Computed values

r2SCAN+rVV10 run on Ti₂V₂Mn (110) in I4/mmm, 4.3-Å-thick slab (remark: doubtful) finished: net spin moment = 0.41 Bohr magnetons per atom
r2SCAN+D3(BJ) run on B₂NAs in C2 finished: average layer spacing d_avg = 4.429 Å
BEEF-vdW run on TaTiNb₂Zn₁₂ in I4/mmm (remark: doubtful: it includes the strain energy of another functional's geometry) finished: formation energy referenced to the P4/mmm phases of TaNbZn₆ and TiNbZn₆ = -3.415 meV atom⁻¹
DFT-LDA run on RhCo (101) in P4/mmm, 10.5-Å-thick slab finished: net spin moment = 1.05 Bohr magnetons per atom
hybrid DFT (HSE06) run on reidite (ZrSiO₄), Se_Si defect, 1/4 substitution finished: length of lattice vector c = 10.48 Å, avg. dopant–NN distance (4 neighbors) = 1.838 Å, change in average atomic volume = 3.568 %
PBEsol+U run on SrCaCr2O8 in I-4m2, (100) surface, 11.1 Å film (remark: doubtful: it includes the strain energy of another functional's geometry) finished: surface energy per unit area = 0.32 J m⁻²
PET-MAD-S 1.6 (machine-learned potential) run on BeZnGe₂As₄ in C2 finished: cell volume per atom = 21.2 Å^3/atom
mBEEF run on HfCoSi (100) in I4/mmm, 7.4-Å-thick slab finished: DOS near EF (about ±0.2 eV) = 0.592 states/eV per atom